bare (110) face of tungsten, reaction Mo(NMe2)4 → C8H23MoN4* + H* (by C-H scission; Mo(NMe2)4 = tetrakis(dimethylamido)molybdenum) at a full inhibitor layer of butanethiol (bound by BuSH → C4H9S* + ½ H2; 6.1 per nm²), at a gas pressure of 10 Pa, in a 1.48 nm² simulation cell
functional: transition-state theory on rev-vdW-DF2//r2SCAN+rVV10
remark: not checked against measurements; from a constrained structure, not a true saddle; with estimated vibrations
Arrhenius activation energy of the reaction from the adsorbed state at 250 °C: 7.70 eV
log10(k/s⁻¹) from the adsorbed state at 250 °C: -65.6
log10 of the reactive sticking probability at 250 °C: -81.5

bare (100) face of copper, reaction Ru(tmm)(CO)3 → Ru(tmm)(CO)2* + CO* (Ru(tmm)(CO)3 = tricarbonyl(trimethylenemethane)ruthenium) at a full inhibitor layer of (dimethylamino)trimethylsilane (bound by SiMe3(NMe2) → SiC5H14N* + ½ H2; 2.0 per nm²), at a gas pressure of 10 Pa, in a 1.01 nm² simulation cell
functional: transition-state theory on rev-vdW-DF2//r2SCAN+rVV10
remark: not checked against measurements; with estimated vibrations
Arrhenius activation energy of the reaction from the adsorbed state at 250 °C: 1.76 eV
log10(k/s⁻¹) from the adsorbed state at 250 °C: -4.2
log10 of the reverse rate constant in s⁻¹ at 250 °C: 6.7
log₁₀ of the forward reaction rate per surface site (s⁻¹) at 250 °C, back reaction ignored: -14.0

methylated a-SiO<sub>2</sub> representing SiOCH, with surface densities of 2.8 nm⁻² for Si-CH<sub>3</sub> and 1.4 nm⁻² for OH, reaction OH* + Si(OH)(OtBu)3 → C12H27O4Si* + H2O (Si(OH)(OtBu)3 = tris(tert-butoxy)(hydroxy)silane) at a full inhibitor layer of (dimethylamino)trimethylsilane (bound by SiMe3(NMe2) + H* → SiC3H9* + C2H7N; 0.7 per nm²), at a gas pressure of 10 Pa, in a 1.45 nm² simulation cell
functional: transition-state theory on ωB97M-V//r2SCAN+rVV10
remark: not checked against measurements; one patch of a glass that a learned potential made; the slab may have a lower form; with estimated vibrations
Arrhenius activation energy of the reaction from the adsorbed state at 250 °C: 1.79 eV
log10(k/s⁻¹) from the adsorbed state at 250 °C: -5.1
log10 of the reverse rate constant in s⁻¹ at 250 °C: 8.1
log10 of the reactive sticking probability at 250 °C: -15.9

hydroxylated wurtzite ZnO(0001), with 5.6 bridging OH per nm², reaction O-H* + Ru(EtCp)2 → O-Ru(EtCp)* + EtCpH (Ru(EtCp)2 = bis(ethylcyclopentadienyl)ruthenium) at a full inhibitor layer of aniline (bound by aniline + OH* → C6H6N* + H2O; 4.9 per nm²), less one molecule per cell,, 1.44 nm² cell, gas at 10 Pa
functional: transition-state theory on r2SCAN+rVV10
remark: not checked against measurements; from a constrained structure, not a true saddle; the polar slab has an unscreened field; with estimated vibrations
Arrhenius activation energy of the reaction from the adsorbed state at 250 °C: 5.67 eV
log10 A (s⁻¹), reaction from the adsorbed state, 250 °C: 12.9
log10(k/s⁻¹) from the adsorbed state at 250 °C: -41.7
log10 of the reactive sticking probability at 250 °C: -54.0

amorphous HfO<sub>2</sub> with 6.7 OH/nm², reaction O-H* + CoCp2 → O-Co(C5H5)* + CpH (CoCp2 = bis(cyclopentadienyl)cobalt), at a gas pressure of 10 Pa, in a 1.19 nm² simulation cell
functional: transition-state theory on HSE06-D3(BJ)//r2SCAN+rVV10
remark: r2SCAN+rVV10 missed its lab check on sticking probabilities; a spin crossing wasn't calculated; its electronic state is in doubt; one patch of a glass that a learned potential made
Arrhenius activation energy of the reaction from the adsorbed state at 250 °C: 1.52 eV
log10(k/s⁻¹) from the adsorbed state at 250 °C: -2.4
log10 of the reverse rate constant in s⁻¹ at 250 °C: 7.7
log10 of the reactive sticking probability at 250 °C: -8.2

clean p(2×2)-reconstructed Ge(100) surface with asymmetric dimers, reaction Ge2H6 → GeH3* + GeH3*, at a gas pressure of 10 Pa, in a 1.28 nm² simulation cell
functional: transition-state theory on HSE06-D3(BJ)//r2SCAN+rVV10
remark: r2SCAN+rVV10 missed its lab check on sticking probabilities; a lower path may exist; an approximate top, which may be no true saddle
Arrhenius activation energy of the reaction from the adsorbed state at 250 °C: 0.53 eV
log10(k/s⁻¹) from the adsorbed state at 250 °C: 7.1
log10 of the reverse rate constant in s⁻¹ at 250 °C: -6.7
log10 of the reactive sticking probability at 250 °C: -2.0

hydroxylated rutile SnO<sub>2</sub>(110) carrying 4.7 terminal OH per nm² and 4.7 bridging OH per nm², reaction Ru(dmbd)(CO)3 → Ru(dmbd)(CO)2* + CO (Ru(dmbd)(CO)3 = tricarbonyl(2,3-dimethylbutadiene)ruthenium), at a gas pressure of 10 Pa, in a 1.29 nm² simulation cell
functional: transition-state theory on r2SCAN+rVV10
remark: this method missed its lab check on sticking probabilities; sensitive to the slab's thickness
Arrhenius activation energy of the reaction from the adsorbed state at 250 °C: 1.42 eV
log10 A (s⁻¹), reaction from the adsorbed state, 250 °C: 13.1
log10(k/s⁻¹) from the adsorbed state at 250 °C: -0.6
log10 of the reverse rate constant in s⁻¹ at 250 °C: 11.2
log10 of the reactive sticking probability at 250 °C: -12.9

bare (0001) face of ruthenium, reaction Hf(NMe2)4 → C8H23HfN4* + H* (by C-H scission; Hf(NMe2)4 = tetrakis(dimethylamido)hafnium) at a full inhibitor layer of benzenethiol (bound by PhSH → C6H5S* + ½ H2; 1.9 per nm²), less one molecule per cell,, at a gas pressure of 10 Pa, in a 1.57 nm² simulation cell
functional: transition-state theory on optB88-vdW//r2SCAN+rVV10
remark: not checked against measurements; with estimated vibrations
Arrhenius activation energy of the reaction from the adsorbed state at 250 °C: 0.46 eV
log10(k/s⁻¹) from the adsorbed state at 250 °C: 8.6
log10 of the reverse rate constant in s⁻¹ at 250 °C: 7.1
log10 of the reactive sticking probability at 250 °C: 0.0